With r²SCAN with HSE06 band edges, we obtain for the point defect $\mathrm{Rh_{In}}$ in indium aluminum arsenide InAl$_3$As$_4$ in P-43m, No. 215 (ordered alloy, at the chemical-potential limit that minimizes the defect formation energy, μ_Rh = -1.3 eV and μ_In = -0.56 eV referenced to the elements) (remark: the defect may not keep this charge in a larger cell; an unsure finite-size correction; not checked against measurements) an E$_f$(q = -3, E$_F$ = E$_{VBM}$) of 8.64 eV.
Calculations on the reaction O-Ta(NMe2)4* + H2O + H2O → O-Ta(NMe2)3(OH)* + HNMe2 + H2O (co-reactant's ligand exchange; following O-H* + Ta(NMe2)5 → O-Ta(NMe2)4* + HNMe2; the grafted Ta is bonded to one O of the surface) on OH-terminated α-cristobalite SiO$_2$(101) with 4.9 OH nm⁻² as single silanols (simulation cell of area 1.63 nm²) with transition-state theory on HSE06-D3(BJ)//r²SCAN+rVV10 with a ωB97M-V cluster correction (remark: r2SCAN+rVV10 missed its lab check on barriers; a barrierless path may exist; the products lie above the transition state) yield a log10 of the rate constant (s⁻¹) for reaction from the adsorbed state at 100 °C of 7.3, a log10 of the rate constant (s⁻¹) for reaction from the adsorbed state at 200 °C of 8.0, a log10 of the rate constant (s⁻¹) for reaction from the adsorbed state at 300 °C of 8.5 and a log10 of the rate constant (s⁻¹) for reaction from the adsorbed state at 400 °C of 8.8.
With HSE06 on r²SCAN geometries, we obtain for an In atom (bonded to 6 O; 3.86 Å from the defect) at interstitial H (charge -1; as H on metal; nearest metals In at 1.7 Å, In at 3.1 Å, In at 3.1 Å, In at 3.2 Å and In at 3.5 Å) in amorphous In$_2$O$_3$ (a-In$_2$O$_3$) (remark: such values missed their lab check, which had only other elements; a learned potential made the glass; usually not the lowest form at this charge; includes a lasting rearrangement of the glass) a C_Q (e²qQ/h) of ¹¹⁵In of -153 MHz.
With rev-vdW-DF2//r²SCAN+rVV10, we obtain for the ligand transfer Cl* + Hhfac → hfac* + HCl, which hands hfac to a top Ga atom (originally bonded to 3 N and 2 Cl) on (0001) surface of GaN with an Cl : top-Ga ratio of 3 : 4 (cell area 1.05 nm²) (remark: r2SCAN+rVV10 missed its lab check on barriers; a higher saddle may lie on the way; a lower path may exist; other bonds change too; the polar slab has an unscreened field) a reverse activation energy from the adsorbed products of 0.34 eV.
Calculations on an In atom (bonded to 5 O; 3.96 Å from the defect) at an O vacancy (charge 0; the missing O was bonded to 2 In and 2 Ga; nearest metals In at 1.9 Å, Ga at 2.1 Å, Ga at 2.2 Å, In at 2.4 Å and Zn at 2.9 Å) in amorphous multicomponent oxide with In, Ga and Zn cations in a mole ratio of 2:1:2 with r²SCAN (remark: not checked against measurements; a learned potential made the glass; it may ionize in a larger cell; with the core hole its sign may differ) yield an initial-state contribution to the In 1s binding energy shift from the average over In atoms in the defect-free film of 0.03 eV and an initial-state In 1s core-level binding energy shift relative to the same atom in the defect-free structure of 0.00 eV.
With HISS, we obtain for Os on Ti's site in rutile TiO2 in P42/mnm (net spin 1 μB at charge +3 and 2 μB at charge +2) (remark: depends on the cell's size; such values missed their lab check) an emission linewidth at 0 K for electron capture by the +3 charge state of 0.50 eV.
With PBEsol, we obtain for the band of the antisymmetric Mo-O stretch of O bonded to three Mo (the higher in wavenumber of 2 such; 8 modes per cell) on O-covered Mo(110) (2×1, 0.5 ML, threefold hollows) (simulation cell of 1.1 nm²) (remark: not checked against measurements) an out-of-plane IR intensity per cell of 0.8 km/mol.
With HSE06 on r²SCAN+rVV10 geometries, we obtain for antipolar ZrO$_2$, orthorhombic, SG 61 (Pbca) (in-plane cell vectors of the polar phase's (011) plane scaled by -1% biaxial strain, own orientation of lowest energy) (remark: not checked against measurements) a relative energy with respect to the ferroelectric Pca2_1 film of -10.8 meV per formula unit.
With harmonic transition-state theory on optB88-vdW//rev-vdW-DF2, we obtain for O loss from MoO$_2$Cl$_2$* to give MoOCl$_2$* and O* on the Si-terminated (110) facet of Mo$_3$Si already carrying 5.9 I adatoms per nm² (A = 1.35 nm²) (remark: the same calculation in rev-vdW-DF2 missed its lab check on clean surfaces' barriers; the barrier may be far too high, as the path may not begin at the reactant's lowest pose; the saddle has no imaginary mode on a rigid slab; the layer rearranges into a higher form than its reference, and a lower one may exist; may be too fast, as any rise to the separated fragments isn't counted) a lg(k$_{fwd}$/s⁻¹) at 200 °C of 4.5, a lg(k$_{fwd}$/s⁻¹) at 300 °C of 5.8, a lg(k$_{fwd}$/s⁻¹) at 400 °C of 6.8 and a decadic logarithm of the reactive sticking coefficient at 300 °C in the absence of blocking by the layer of -6.8.
With RPBE//rev-vdW-DF2, we obtain for the CHCCHCCH + O → CHCCHCC + OH reaction with all species adsorbed on Ir(100) (remark: not checked against measurements) a Δ$_r$E for separately adsorbed species of 0.24 eV.
With HSE06 on r²SCAN geometries, we obtain for an In atom (neighbours O at 2.05, 2.10, 2.13, 2.18 and 2.19 Å; nearest metal Zn at 2.99 Å; 4.66 Å from the defect) at an O vacancy holding one H (charge 0; as H on metal; the missing O was bonded to 2 In and 1 Ga; nearest metals Ga at 1.9 Å, In at 2.3 Å, In at 2.4 Å, In at 2.9 Å and Ga at 3.2 Å) in amorphous InGaZnO4 of low density (5.24 g/cm³) (remark: not checked against measurements; a learned potential made the glass; this method's Ga and In couplings were 30 to 70% too small in two measured radicals; the isotropic part lacks core polarization; this form is never the stable one in HSE06) an isotropic part of the ¹¹⁵In hyperfine tensor of 103 MHz, a ¹¹⁵In HFCC (smallest-magnitude principal component) of 102 MHz, an A$_{mid}$(¹¹⁵In) (hyperfine principal value of intermediate magnitude) of 102 MHz and a ¹¹⁵In HFCC (largest-magnitude principal component) of 107 MHz.
With transition-state theory on r²SCAN+rVV10, we obtain for an isolated Si adatom on the bare InAs(110) surface (remark: this method missed its lab check on barriers; a lower site may have been missed; the adatom is metastable, as it's lower once it enters or rearranges the surface) a single-path hopping rate in the most favourable direction at 25 °C of 260 s⁻¹, a single-path hopping rate in the most favourable direction at 100 °C of 32000 s⁻¹, a single-path hopping rate in the most favourable direction at 250 °C of 7.5e+06 s⁻¹ and a single-path hopping rate in the most favourable direction at 400 °C of 1.5e+08 s⁻¹.
Calculations on a Ga atom (neighbours O at 1.84, 1.86, 1.90 and 1.93 Å; nearest metal Ga at 2.84 Å; 2.55 Å from the defect) at an O vacancy (charge +2; the missing O was bonded to 3 Ga; nearest metals Ga at 2.3 Å, Ga at 2.3 Å, Ga at 2.5 Å, Ga at 3.1 Å and Ga at 3.1 Å) in amorphous Ga$_2$O$_3$ (a-Ga$_2$O$_3$) with HSE06 on r²SCAN geometries (remark: such values missed their lab check; a learned potential made the glass) yield a NQCC C_Q for Ga-71 of 29.5 MHz and a η (EFG) of 0.50.
Calculations on the band of the Ge-O stretch of OH bonded to Ge (4 modes per cell) at the reacting site before the step O-H* + HfCl4 → O-HfCl3* + HCl on germanium (100)-(2×1) surface with one OH group and one hydrogen atom per dimer and the groups lined up on one side of the row (simulation cell of 1.3 nm²) with PBEsol yield a mean harmonic wavenumber weighted by IR intensity of 642 cm⁻¹.
Calculations on the transition state of the gas-phase ligand exchange SiHCl3 + GeH4 → SiH2Cl2 + GeH3Cl (singlet path) with ωB97X-D3(BJ) yield a length of the Si-Cl bond being cleaved of 2.39 Å, a breaking-bond Si-Cl MBO of 0.63, a length of the Ge-H bond being cleaved of 1.77 Å, a breaking-bond Ge-H MBO of 0.36, a r(Si–H) for the bond being formed of 1.56 Å and a Mayer bond order of the incipient Si···H bond of 0.57.
Calculations on the etch step Cl2(g) → Cl (held as an anion, near the surface but with no covalent bond to it) + Cl (on the site's own Si and its neighbour Si), with the surface's Si-Si parted (the first reaction of Cl2 near the Si-Ge back bond of (*Ge)(*Si)(*SiCl)SiCl; Ge in place of one of the site's Si neighbours) on silicon (100) surface in the 2×1 reconstruction with one chlorine atom at each end of every dimer (in-plane cell area of 1.18 nm²) with RPBE//r²SCAN+rVV10 (remark: not checked against measurements) yield an initial-state adsorption energy E$_{ad}$ (negative for binding) of 0.12 eV and a reaction energy from separated reactants to product of 0.83 eV.
With binary-encounter-Bethe (BEB) theory on G0W0 levels//ωB97X-D3(BJ), we obtain for gaseous TaCl5(PH3) (name: pentachloro(phosphine)tantalum) (remark: not checked against measurements) a peak value of the total electron ionisation cross-section Q$_{ion}$ of 26.8 Å² and an electron energy at the peak of the ionisation cross section of 66 eV.
With HSE06, we obtain for the ($\mathrm{C_{N}}$–$\mathrm{Mg_{B}}$) defect complex in c-boron nitride (most favourable atomic arrangement for each defect charge) (remark: not checked against measurements) a P$_{min}$ (q = -1, E$_F$ at VBM), lowest principal value of the elastic dipole tensor P$_{ij}$ (P > 0 for expansion) of 24.2 eV, a middle principal elastic dipole moment at charge -1, Fermi level at VBM (sign convention: positive expands the crystal) of 32.0 eV and a largest principal value of the elastic dipole tensor in charge state -1 with the Fermi level at the VBM (positive for lattice expansion) of 32.0 eV.
With ωB97M-V//r²SCAN+rVV10, we obtain for the ligand transfer F* + SiCl4 → Cl* + SiFCl3, which hands Cl to a top Al atom (originally bonded to 5 F) on α-AlF3(11-20) (1.39 nm² cell) (remark: not checked against measurements) a binding energy of the reactant on the surface before reaction (negative if bound) of -0.76 eV, a ΔE$_{rxn}$ (separated reactants → separated products) of -0.28 eV, a reaction energy before product desorption, relative to the separated reactants of -0.85 eV and an energy change on desorption of the gaseous product of 0.57 eV.
Calculations on an O atom (bonded to 4 In; 2.70 Å from the defect) at interstitial H (charge -1; as H on metal; nearest metals In at 1.8 Å, In at 1.9 Å, Zn at 2.2 Å, Zn at 3.5 Å and In at 3.5 Å) in amorphous In-Zn-O with In:Zn = 5:1 with LAK on r²SCAN geometries (remark: such values missed their lab check; a learned potential made the glass; usually not the lowest form at this charge) yield a ¹⁷O quadrupole coupling constant (C_Q) of 2.97 MHz.
With rev-vdW-DF2, we obtain for the band of the bend of CH bonded to two C and Ru (mixed with the C-C stretch of CH bonded to two C and Ru; the 3rd highest in wavenumber of 6 such; 2 modes per cell) at the reacting site after the step O-H* + RuCp2 → O-Ru(C5H5)* + CpH on hydroxylated monoclinic HfO2(-111), with 2.3 terminal OH and 2.3 bridging OH per nm² (1.3 nm² cell) (remark: not checked against measurements; the product may have lower forms) an out-of-plane IR intensity per cell of 0.0 km/mol.
With r²SCAN-D4//ωB97X-D3(BJ), we obtain for the reaction ZrCl$_3$(NiPr$_2$)(g) + e⁻ → ZrCl$_3$(g) + NiPr$_2$⁻(g) (remark: not checked against measurements) an E$_{th}$ (thermochemical, 0 K) of 3.11 eV.
With DD-PBE0 on HSE06 geometries, we obtain for the ($\mathrm{Li_{Al}}$–$\mathrm{S_{N}}$) defect complex in wurtzite aluminum nitride in P6$_3$mc, No. 186 (charge +1, spin 1, about Cs symmetry, nucleus: N with 4 Al at 1.87 to 1.90 Å, 2.91 Å from the atom with the most spin, mean of 2 alike) an isotropic part of the nitrogen-14 hyperfine tensor of 1.03 MHz, an axial part b of the ¹⁴N hyperfine interaction (A∥ = a$_{iso}$ + 2b) of 0.96 MHz, a ¹⁴N nuclear quadrupole coupling constant of 0.07 MHz and a N↑ − N↓ in the atom's Voronoi cell of 0.032 electrons.
Calculations on vanadium (V, which isn't a vacancy) on Si's site next to interstitial H in 4H-SiC in P63mc (4H polytype, charge +1, spin 1/2, on the quasi-cubic site of Si, about C1 symmetry, nucleus: C with 4 Si at 1.85 to 1.89 Å, 3.95 Å from the atom with the most spin) with HSE06 yield a carbon-13 contact hyperfine coupling of 8.25 MHz, a b(¹³C) (where A∥ = a + 2b) of 1.19 MHz, a N↑ − N↓ in the atom's Voronoi cell of 0.009 electrons, a N$_s$↑ − N$_s$↓ in the atom's PAW sphere of 0.001 electrons and a l = 1 component of the spin population in the atom's PAW sphere of 0.005 electrons.
Calculations on H_i at the As-terminated core of the Lomer dislocation in gallium arsenide (GaAs) in F-43m, No. 216 (Burgers vector 1/2⟨110⟩, line along ⟨110⟩, glide plane (001), core structure: 5/7 ring, one defect per 16.0 Å of line) with r²SCAN (remark: the crystal between the cell's cores is strongly sheared) yield a shortest interatomic distance from H in the bulk crystal (charge state +1) of 1.54 Å and a Löwdin charge of H in the bulk, charge state +1 of -0.03 e.
With ωB97M-V//ωB97X-D3(BJ), we obtain for the gas-phase dissociation WCl4(OiPr)2⁻ → WCl3(OiPr)2 + Cl⁻ (remark: not checked against measurements; far from the other functionals) a dissociation energy (T = 0 K) of 2.43 eV.
With LAK on r²SCAN geometries, we obtain for a Ga atom (bonded to 4 O; 3.42 Å from the defect) at an O vacancy holding one H (charge +1; as H on metal; the missing O was bonded to 4 Zn; nearest metals Zn at 1.7 Å, Zn at 1.9 Å, Zn at 2.1 Å, Zn at 2.4 Å and Zn at 3.4 Å) in amorphous Ga-Zn-O with Ga:Zn = 1:2 (remark: such values missed their lab check; a learned potential made the glass; the sign means little, as η is near 1) a NQCC C_Q for Ga-71 of 11.7 MHz.
Calculations on a Pca2_1 ZrO$_2$ (111) slab in vacuum (6 cation layers) (polar axis c, with 1 × (OH⁻ added on the positive face and H⁺ added on the negative face), doped with 1 Si for Zr per 46 Å² cell, dopants in the outermost cation layer at the polarization's negative face) with PBEsol on r²SCAN+rVV10 geometries (remark: not checked against measurements; includes a lasting rearrangement of the host) yield an E$_{sol}$ (α-cristobalite in, m-ZrO$_2$ out) of 0.574 eV per Si.
With r²SCAN, we obtain for an O atom (bonded to 2 Ga and 1 Zn; 2.42 Å from the defect) at interstitial H (charge -1; as H on metal; nearest metals Zn at 1.7 Å, Ga at 1.9 Å, Ga at 2.8 Å, In at 2.8 Å and Zn at 2.9 Å) in amorphous multicomponent oxide with In, Ga and Zn cations in a mole ratio of 1:3:6 (remark: such values missed their lab check; a learned potential made the glass; usually not the lowest form at this charge) a ¹⁷O quadrupole coupling constant (C_Q) of 3.76 MHz and a η (EFG) of 0.17.
With r²SCAN, we obtain for an O atom (bonded to 1 Ga and 3 Zn; to 1 Ga and 2 Zn without the defect; 2.66 Å from the defect) at an O vacancy holding two H (charge +2; as one H on metal and a hydroxyl; the missing O was bonded to 1 In, 1 Ga and 1 Zn; nearest metals Ga at 2.1 Å, Zn at 2.2 Å, In at 2.7 Å, Ga at 2.8 Å and Zn at 3.1 Å) in amorphous multicomponent oxide with In, Ga and Zn cations in a mole ratio of 1:4:1 (remark: such values missed their lab check; a learned potential made the glass) a ¹⁷O quadrupole coupling constant (C_Q) of -2.71 MHz and a η (EFG) of 0.52.
Calculations on In–O bond cleavage in In(OH)$_2$(H$_2$O)-OIn(OH)$_2$(H$_2$O) (In$_2$O$_3$ cluster model) by two HF molecules in aqueous solution (3 extra explicit H2O, [preassociated etchant] = 1 M, via initial coordination of the entering group to the metal) with LC-ωPBE-D3(BJ)/SMD//B3LYP-D4 (remark: this method missed its lab check; includes the metal's uptake of water; the metal may hold too few waters; forms with a further bridge, which can be much lower, were left out) yield a Gibbs free energy of the reactant complex relative to the separated reactants at 25 °C of -93.8 kJ/mol, a relative Gibbs energy of TS1 (In-F formation, 25 °C, separated reactants taken as zero) of -72.7 kJ/mol, a free energy of intermediate 1 (bond not yet cleaved, new ligand other than water bound to the metal) at 25 °C with respect to the separated reactants of -107.2 kJ/mol, a G(TS2) − ΣG(isolated reactants) for the In–F bond-forming step at 25 °C of -76.0 kJ/mol, a ΔG(IM2) relative to isolated reactants (bond unbroken, new metal-bound group other than H₂O, T = 25 °C) of -119.2 kJ/mol and a G$_{rel}$ of the 3rd TS (In-O bond-breaking step, T = 25 °C, zero at isolated reactants) of -80.1 kJ/mol.
Calculations on the point defect $\mathrm{Ir_{Ta}}$ in anosovite-type tantalum(V) nitride (8f Wyckoff site, 6 N neighbours, mean distance 2.09 Å) with DD-RSH-CAM yield a minimum stable charge q$_{min}$ of -2 e.